DFT results

r²SCAN+rVV10 with HSE06 band edges run on SnPO3F (P21/c), Pr on Sn's site (remark: 4f levels left out) finished: transition level above valence band (+1/0) = 3.10 eV, transition level below conduction band (+1/0) = 1.36 eV
DFT (r2SCAN) run on (111) Fe14GaGe surface (Cmmm), top layer Fe7Ga, then Fe7Ge finished: work function = 4.77 eV
DFT (r2SCAN) run on YScN2 (R-3m), (10-17) surface, ending in half a plane of Y over N finished: outer atoms move out from slab middle (Y) = 0.01 Å
r²SCAN with HSE06 band edges run on wolframite-type ScTaO4 (P2/c), Ta_Sc defect, at the chemical potential limit most favorable to the defect finished: formation energy with Fermi level at valence band top (charge +2) = -8.18 eV, formation energy with Fermi level at valence band top (charge +1) = -3.62 eV, formation energy with Fermi level at valence band top (charge 0) = 1.30 eV, formation energy with Fermi level at valence band top (charge -1) = 6.61 eV, formation energy with Fermi level at valence band top (charge -2) = 12.07 eV
DFT (r2SCAN) run on (101) MnCu3 surface (I4/mmm), top layer a half layer of Cu, then Cu and Mn finished: tensile surface stress averaged over directions = 0.7 N/m
r²SCAN+rVV10 with HSE06 band edges run on ZnInGeAs3 (Cm), In_Zn defect, at the chemical potential limit most favorable to the defect (remark: further charges may be stable) finished: formation energy with Fermi level at valence band top (charge +1) = -0.09 eV, formation energy with Fermi level at valence band top (charge 0) = 0.21 eV
r²SCAN with HSE06 band edges run on SrCrO4 (I4_1/a), P_Cr defect, at the chemical potential limit most favorable to the defect (remark: further charges may be stable) finished: formation energy with Fermi level at valence band top (charge 0) = 1.31 eV, formation energy with Fermi level at valence band top (charge -1) = 3.26 eV
hybrid DFT (HSE06) run on (013) DySBr surface (Pmmn), top layer Br, then a half layer of S, Dy and Br, from the bulk band edges (remark: 4f levels left out) finished: ionization potential = 7.46 eV
r²SCAN+rVV10 with HSE06 band edges run on SnF4 (I4/mmm), V_F defect, at (0, 0, 0.25), Wyckoff 4e, for the growth condition that minimizes the defect's E_f finished: formation energy with Fermi level at valence band top (charge +1) = -2.98 eV, formation energy with Fermi level at valence band top (charge 0) = 1.41 eV, formation energy with Fermi level at valence band top (charge -1) = 6.01 eV
r²SCAN+rVV10 with HSE06 band edges run on ThNBr (P4/nmm), Br_N defect, at the chemical potential limit most favorable to the defect (remark: further charges may be stable) finished: formation energy with Fermi level in mid gap = 1.54 eV
r²SCAN with HSE06 band edges run on LaAgOTe (P4/nmm), Sr on Ag's site (remark: further charges may be stable) finished: emission width at 300 K (hole capture at charge -1) = 0.33 eV
r²SCAN+rVV10 with HSE06 band edges run on Sr4BiI5 (C2/m), Bi_i defect (remark: further charges may be stable) finished: transition level above valence band (+2/+1) = 0.57 eV, transition level below conduction band (+2/+1) = 1.42 eV, transition level above valence band (+1/-1) = 0.67 eV, transition level below conduction band (+1/-1) = 1.31 eV, transition level above valence band (-1/-3) = 1.77 eV, transition level below conduction band (-1/-3) = 0.21 eV